Simulation summary

At the r2SCAN level, ZrCuSiAs (P4/nmm) shows a surface energy γ of the lowest-energy face in its most stable termination of 0.99 J/m² and a work function of the most stable termination of the lowest-energy surface of 5.16 eV.